At the PBEsol on HSE06 geometries level, Au on Si's site in 4H-SiC (P63mc) (4H polytype, charge 0, spin 3/2, on the hexagonal site of Si, about C3v symmetry, nucleus: C with 4 Si at 1.87 to 1.89 Å, 4.77 Å from the atom with the most spin, mean of 6 alike) shows an isotropic ¹³C hyperfine coupling a of 4.36 MHz, an axial ¹³C hyperfine coupling b (A∥ = a + 2b) of 1.65 MHz and a net spin on the atom (in its Voronoi cell) of 0.045 electrons.
According to r2SCAN on HSE06 geometries, Ge(C)-V(C) in cubic diamond (carbon) (charge 0, spin 1, about D3d symmetry, nucleus: C with 3 C at 1.51 to 1.53 Å and 1 Ge at 2.02 Å, with the most spin, mean of 6 alike) (remark: in a test radical the isotropic part was over 25% off the all-electron value) has an isotropic ¹³C hyperfine coupling a of 47.9 MHz and an axial ¹³C hyperfine coupling b (A∥ = a + 2b) of 13.5 MHz.